First-principles data

amorphous SiAlSrOxNy (Si:Al:Sr = 58:33:9, O:N = 73:27); r²SCAN+rVV10 (remark: a learned potential made the glass); harmonic heat capacity (500 K) 0.895 J/(g K); harmonic heat capacity (600 K) 0.951 J/(g K)
amorphous Ge20Si22Te58; r²SCAN+rVV10 (remark: a learned potential made the glass); harmonic heat capacity (100 K) 0.181 J/(g K); harmonic heat capacity (150 K) 0.213 J/(g K); harmonic heat capacity (200 K) 0.230 J/(g K); harmonic heat capacity (250 K) 0.240 J/(g K); harmonic heat capacity (300 K) 0.247 J/(g K); harmonic heat capacity (400 K) 0.253 J/(g K)
amorphous ZrLaHfOxNy (Zr:La:Hf = 37:36:27, O:N = 90:10); r²SCAN+rVV10 (remark: a learned potential made the glass); harmonic heat capacity (100 K) 0.151 J/(g K); harmonic heat capacity (150 K) 0.221 J/(g K); harmonic heat capacity (200 K) 0.274 J/(g K); harmonic heat capacity (250 K) 0.312 J/(g K); harmonic heat capacity (300 K) 0.338 J/(g K); harmonic heat capacity (400 K) 0.371 J/(g K)
amorphous Si0.56Ge0.36Ca0.08O1.92; r²SCAN+rVV10 (remark: a learned potential made the glass); harmonic heat capacity (500 K) 0.783 J/(g K); harmonic heat capacity (600 K) 0.827 J/(g K)
amorphous B–C–H (12 at.% B, 79 at.% C and 9 at.% H, ρ = 2.801 g/cm³); r²SCAN+rVV10 (remark: a learned potential made the glass; the glass is under strong stress); harmonic heat capacity (500 K) 1.34 J/(g K); harmonic heat capacity (600 K) 1.53 J/(g K)
amorphous Hf0.18Ti0.07Te0.75O2; r²SCAN+rVV10 (remark: a learned potential made the glass); harmonic heat capacity (500 K) 0.412 J/(g K); harmonic heat capacity (600 K) 0.425 J/(g K)
a-Ga-Ge-O (cation ratio Ga:Ge = 75:25); r²SCAN+rVV10 (remark: a learned potential made the glass); harmonic heat capacity (100 K) 0.203 J/(g K); harmonic heat capacity (150 K) 0.305 J/(g K); harmonic heat capacity (200 K) 0.385 J/(g K); harmonic heat capacity (250 K) 0.447 J/(g K); harmonic heat capacity (300 K) 0.494 J/(g K); harmonic heat capacity (400 K) 0.557 J/(g K)
amorphous Zn0.42Zr0.3In0.28O1.44; r²SCAN+rVV10 (remark: a learned potential made the glass); harmonic heat capacity (100 K) 0.195 J/(g K); harmonic heat capacity (150 K) 0.286 J/(g K); harmonic heat capacity (200 K) 0.354 J/(g K); harmonic heat capacity (250 K) 0.403 J/(g K); harmonic heat capacity (300 K) 0.437 J/(g K); harmonic heat capacity (400 K) 0.480 J/(g K)
amorphous Ge0.68Ti0.32O2; r²SCAN+rVV10 (remark: a learned potential made the glass); harmonic heat capacity (500 K) 0.665 J/(g K); harmonic heat capacity (600 K) 0.693 J/(g K)
amorphous La69Hf18Si13 oxide; r²SCAN+rVV10 (remark: a learned potential made the glass); harmonic heat capacity (100 K) 0.164 J/(g K); harmonic heat capacity (150 K) 0.231 J/(g K); harmonic heat capacity (200 K) 0.279 J/(g K); harmonic heat capacity (250 K) 0.312 J/(g K); harmonic heat capacity (300 K) 0.335 J/(g K); harmonic heat capacity (400 K) 0.365 J/(g K)
amorphous B17Fe70Si13; r2SCAN (remark: a learned potential made the glass); harmonic heat capacity (500 K) 0.525 J/(g K); harmonic heat capacity (600 K) 0.535 J/(g K)
amorphous Si0.58Sr0.35Ba0.07O1.58; r²SCAN+rVV10 (remark: a learned potential made the glass); harmonic heat capacity (500 K) 0.657 J/(g K); harmonic heat capacity (600 K) 0.689 J/(g K)
amorphous B53Mg47 oxide; r²SCAN+rVV10 (remark: a learned potential made the glass); harmonic heat capacity (100 K) 0.317 J/(g K); harmonic heat capacity (150 K) 0.510 J/(g K); harmonic heat capacity (200 K) 0.669 J/(g K); harmonic heat capacity (250 K) 0.800 J/(g K); harmonic heat capacity (300 K) 0.906 J/(g K); harmonic heat capacity (400 K) 1.07 J/(g K)
amorphous Ge44In11Se26Te19; r²SCAN+rVV10 (remark: a learned potential made the glass); harmonic heat capacity (500 K) 0.275 J/(g K); harmonic heat capacity (600 K) 0.276 J/(g K)
amorphous As37Se34Te29; r²SCAN+rVV10 (remark: a learned potential made the glass); harmonic heat capacity (100 K) 0.203 J/(g K); harmonic heat capacity (150 K) 0.235 J/(g K); harmonic heat capacity (200 K) 0.249 J/(g K); harmonic heat capacity (250 K) 0.257 J/(g K); harmonic heat capacity (300 K) 0.262 J/(g K); harmonic heat capacity (400 K) 0.266 J/(g K)
amorphous In12Se88; r²SCAN+rVV10 (remark: a learned potential made the glass); harmonic heat capacity (100 K) 0.222 J/(g K); harmonic heat capacity (150 K) 0.257 J/(g K); harmonic heat capacity (200 K) 0.273 J/(g K); harmonic heat capacity (250 K) 0.282 J/(g K); harmonic heat capacity (300 K) 0.287 J/(g K); harmonic heat capacity (400 K) 0.292 J/(g K)
amorphous Hf0.93Ti0.07O2; r²SCAN+rVV10 (remark: a learned potential made the glass); harmonic heat capacity (100 K) 0.118 J/(g K); harmonic heat capacity (150 K) 0.175 J/(g K); harmonic heat capacity (200 K) 0.221 J/(g K); harmonic heat capacity (250 K) 0.255 J/(g K); harmonic heat capacity (300 K) 0.280 J/(g K); harmonic heat capacity (400 K) 0.313 J/(g K)
amorphous Al50Ta50 oxide; r²SCAN+rVV10 (remark: a learned potential made the glass); harmonic heat capacity (500 K) 0.471 J/(g K); harmonic heat capacity (600 K) 0.492 J/(g K)
amorphous C0.4Si0.38N0.22 (ρ = 2.234 g/cm³); r²SCAN+rVV10 (remark: a learned potential made the glass); harmonic heat capacity (500 K) 1.05 J/(g K); harmonic heat capacity (600 K) 1.12 J/(g K)
amorphous Zr0.58Hf0.15Sc0.14Ta0.13O1.995; r²SCAN+rVV10 (remark: a learned potential made the glass); harmonic heat capacity (500 K) 0.471 J/(g K); harmonic heat capacity (600 K) 0.487 J/(g K)
amorphous As29Ge38Se33; r²SCAN+rVV10 (remark: a learned potential made the glass); harmonic heat capacity (100 K) 0.221 J/(g K); harmonic heat capacity (150 K) 0.270 J/(g K); harmonic heat capacity (200 K) 0.293 J/(g K); harmonic heat capacity (250 K) 0.306 J/(g K); harmonic heat capacity (300 K) 0.313 J/(g K); harmonic heat capacity (400 K) 0.320 J/(g K)
amorphous Si0.71P0.18Li0.11O1.925; r²SCAN+rVV10 (remark: a learned potential made the glass); harmonic heat capacity (100 K) 0.276 J/(g K); harmonic heat capacity (150 K) 0.431 J/(g K); harmonic heat capacity (200 K) 0.561 J/(g K); harmonic heat capacity (250 K) 0.671 J/(g K); harmonic heat capacity (300 K) 0.763 J/(g K); harmonic heat capacity (400 K) 0.904 J/(g K)
amorphous W53Y47; r2SCAN (remark: a learned potential made the glass; the alloy has partly unmixed); harmonic heat capacity (100 K) 0.138 J/(g K); harmonic heat capacity (150 K) 0.159 J/(g K); harmonic heat capacity (200 K) 0.167 J/(g K); harmonic heat capacity (250 K) 0.171 J/(g K); harmonic heat capacity (300 K) 0.174 J/(g K); harmonic heat capacity (400 K) 0.176 J/(g K)
amorphous In0.5Sn0.29Al0.21O1.645; r²SCAN+rVV10 (remark: a learned potential made the glass); harmonic heat capacity (100 K) 0.165 J/(g K); harmonic heat capacity (150 K) 0.248 J/(g K); harmonic heat capacity (200 K) 0.314 J/(g K); harmonic heat capacity (250 K) 0.363 J/(g K); harmonic heat capacity (300 K) 0.400 J/(g K); harmonic heat capacity (400 K) 0.447 J/(g K)
amorphous In0.47Ga0.37Zn0.16O1.42; r²SCAN+rVV10 (remark: a learned potential made the glass); harmonic heat capacity (500 K) 0.483 J/(g K); harmonic heat capacity (600 K) 0.497 J/(g K)
amorphous B15C85 (ρ = 3.274 g/cm³); r²SCAN+rVV10 (remark: a learned potential made the glass; the glass is under strong stress); harmonic heat capacity (100 K) 0.0551 J/(g K); harmonic heat capacity (150 K) 0.163 J/(g K); harmonic heat capacity (200 K) 0.315 J/(g K); harmonic heat capacity (250 K) 0.489 J/(g K); harmonic heat capacity (300 K) 0.667 J/(g K); harmonic heat capacity (400 K) 0.990 J/(g K)
amorphous Ni78B22; r2SCAN (remark: a learned potential made the glass); harmonic heat capacity (500 K) 0.487 J/(g K); harmonic heat capacity (600 K) 0.496 J/(g K)
amorphous C0.67B0.28Si0.05 (ρ = 2.778 g/cm³); r²SCAN+rVV10 (remark: a learned potential made the glass); harmonic heat capacity (500 K) 1.32 J/(g K); harmonic heat capacity (600 K) 1.48 J/(g K)
amorphous Si79B21 oxide; r²SCAN+rVV10 (remark: a learned potential made the glass; the cells have voids); harmonic heat capacity (100 K) 0.272 J/(g K); harmonic heat capacity (150 K) 0.422 J/(g K); harmonic heat capacity (200 K) 0.550 J/(g K); harmonic heat capacity (250 K) 0.660 J/(g K); harmonic heat capacity (300 K) 0.755 J/(g K); harmonic heat capacity (400 K) 0.903 J/(g K)
amorphous BCaOxNy (B:Ca = 63:37, O:N = 76:24); r²SCAN+rVV10 (remark: a learned potential made the glass); harmonic heat capacity (500 K) 1.05 J/(g K); harmonic heat capacity (600 K) 1.12 J/(g K)
amorphous Ge26Sb30Se44; r²SCAN+rVV10 (remark: a learned potential made the glass); harmonic heat capacity (100 K) 0.204 J/(g K); harmonic heat capacity (150 K) 0.237 J/(g K); harmonic heat capacity (200 K) 0.253 J/(g K); harmonic heat capacity (250 K) 0.261 J/(g K); harmonic heat capacity (300 K) 0.265 J/(g K); harmonic heat capacity (400 K) 0.270 J/(g K)
amorphous Hf0.75Fe0.25; r2SCAN (remark: a learned potential made the glass); harmonic heat capacity (500 K) 0.167 J/(g K); harmonic heat capacity (600 K) 0.167 J/(g K)